Calculations on EuIn2 intermetallic (P6/mmm, No. 191) with DFT-PBE yield a magnetic moment per atom of 2.41 μ_B/atom.